Crystal  Symmetry  System  Functional  Remark  Result
orthorhombic MgSeTe3Zn3  Pmm2, orthorhombic  -  PBEsol+D3(BJ)  -  calculated band-gap energy 1.31 eV
BaRhPdSb2  -  (100) film, about 9 Å thick (on the ordered crystal's own axes)  HSE06  -  work function 3.92 eV
rhombohedral B2Ba2MgO6  R-3m, rhombohedral  Si-on-B substitution (Si_B), x_Si = 12.5%  AM05  -  total magnetic moment per cell 1 μB; maximum local spin moment 0.064 μB
K4CdBi2  R-3m  (11-20) surface, 12.2 Å film  GGA-PBEsol  -  valence band maximum below the vacuum level 3.07 eV
CaLaBi6  P4/mmm  Si substituting for Bi (next to 8 Bi and 4 Ca), 1 in 24  TM  -  N(E) within ~0.4 eV of EF 0.572 states/eV per atom
rhombohedral Ca4HfN8Nb3  R-3m, rhombohedral  neutral H interstitial (H_i), supercell size: 32 atoms  optB88-vdW  -  N(E) within ~0.4 eV of EF 0.276 states/eV per atom
rhombohedral BeS5Zn4(11-20)  R3m, rhombohedral  slab thickness = 3.7 Å  r²SCAN+D3(BJ)-ATM  -  calculated minimum direct band gap 3.628 eV
tetragonal LaRu3Ta2  P4/mmm, tetragonal  -  PET-OMAD-S (machine-learned potential)  -  lowest q = 0 optical phonon frequency ν_opt (minus sign if imaginary) 52.38 cm-1
rhombohedral N2TaY  R-3m, rhombohedral  -  PET-OMat-S (machine-learned potential)  -  lowest q = 0 optical phonon frequency ν_opt (minus sign if imaginary) 118.4 cm-1
Ta3Ni  Pm-3n  Sc substituting for Ta, 1 in 24  BEEF-vdW  -  N(E) within ~0.4 eV of EF 0.933 states/eV per atom
cubic HgKTeTl(110)  F-43m, cubic  slab thickness = 11.3 Å  LAK  doubtful: it includes the strain energy of another functional's geometry  E_surf 0.15 J m-2
V2MnRu3  P4/mmm  -  r²SCAN  not the ground state  elastic stiffness c13 141.2 GPa; elastic stiffness c33 313.2 GPa; elastic stiffness c44 109.0 GPa; maximum local spin moment 3.973 μB; ν (Hill average) 0.288; longitudinal acoustic velocity (polycrystalline average) 6.254 km/s
La9In3O2  P-3m1  neutral La vacancy (13-fold site), 28-atom cell  HSE06  -  N(E) within ~0.4 eV of EF 0.654 states/eV per atom
Mo5S3Se7  Cm  -  r²SCAN  doubtful: it includes the strain energy of another functional's geometry  formation enthalpy -0.82 eV atom⁻¹
Mg2IrSi2  P4/mbm  (100) surface, 15.5 Å film  HSE12s+SOC  -  N(E) within ~0.2 eV of EF 0.302 states/eV per atom
trigonal Ag5PdSn2(11-20)  P3m1, trigonal  slab thickness = 4.6 Å  LDA  -  work function 4.57 eV
tetragonal AgPdSi2Sr(100)  I-4m2, tetragonal  slab thickness = 6.5 Å  r²SCAN  -  average nearest-neighbor distance ⟨dNN⟩ 2.586 Å; geometric slab thickness excluding atomic radii 4.819 Å; separation of the closest pair of atoms 2.355 Å
Ruddlesden–Popper NaO4PrTi  -  -  r²SCAN  -  magnetic moment per atom 0.29 μB per atom
tetragonal Ge2Sn(101)  I41/amd, tetragonal  8.2 Å slab, dangling bonds saturated with H  N12  -  valence band maximum below the vacuum level 4.17 eV
hexagonal Al9Ni2Sr  P6/mmm, hexagonal  neutral Al vacancy (V_Al) (2-fold site), supercell size: 24 atoms  AM05  -  N(E) within ~0.4 eV of EF 0.279 states/eV per atom
SrNiGa3  I4mm  (100) surface, 4.3 Å film  GGA-PBEsol  -  N(E) within ~0.2 eV of EF 0.714 states/eV per atom
orthorhombic Ag2CdGeSe2Te2  Fmm2, orthorhombic  As-on-Te substitution (As_Te), 1 in every 8 substituted  r²SCAN  -  lattice parameter a 8.409 Å; unit-cell parameter b 8.771 Å; c-axis length 12.48 Å; mean distance between the dopant and its 4 nearest neighbours 2.520 Å; change in average atomic volume -1.776 %
rhombohedral MgSrZn2(11-20)  R-3m, rhombohedral  slab thickness = 9.2 Å  MACE-MPA-0 (machine-learned potential)  -  E_surf 0.61 J m-2
Cu2Ga2SeTe3  Cm  -  GGA-PBEsol  -  volume 25.5 Å^3/atom
tetragonal AlCuPdZn(110)  P4mm, tetragonal  slab thickness = 12.9 Å  rev-vdW-DF2  -  calculated band-gap energy 0.00 eV
monoclinic Br6Mg2Ni  C2/m, monoclinic  -  rVV10  without LO-TO splitting  ω_max(Γ) 284 cm-1
TiBi2  Fddd  -  PET-OMat-S (machine-learned potential)  -  Hill shear modulus 31.53 GPa; modulus of elasticity (Hill average) 82.53 GPa; ν (Hill average) 0.309; longitudinal acoustic velocity (polycrystalline average) 3.296 km/s; shear sound speed (polycrystalline) 1.734 km/s; elastic-constant Debye temperature TD 198.5 K
tetragonal IrNb3Pt2(101)  P4/mmm, tetragonal  slab thickness = 5.5 Å  HSE06  -  N(E) within ~0.2 eV of EF 0.704 states/eV per atom
hexagonal AsHfPZr  P63mc, hexagonal  -  HSE06  -  N(E) within ~0.4 eV of EF 0.213 states/eV per atom
RuPt2CuAl8  P422  neutral Ru-on-Pt antisite (next to 8 Al and 2 Cu), 24-atom cell  HSEsol  -  N(E) within ~0.4 eV of EF 0.334 states/eV per atom
Bi2Pd4Sr  -  film, in (001) orientation,, film thickness ~11 Å, plane indexed on the ordered lattice, As replacing the outermost Bi atoms  HSE03  -  N(E) within ~0.2 eV of EF 0.467 states/eV per atom
BiHO6Se2  -  neutral O vacancy (V_O) (site 5 of 6) in a sheet, supercell size: 30 atoms  HSE06  -  calculated maximum bandgap in the neighbourhood of the Fermi energy 3.322 eV; calculated gap between the highest occupied and lowest unoccupied levels 3.322 eV